r2SCAN meta-GGA run on Ba2SrMgS4 (P2/m) finished: electron effective mass = 0.46 m_e
PET-MAD-S 1.6 (machine-learned potential) run on intermetallic VPd2 (Immm, No. 71) finished: formation energy = -0.27 eV/atom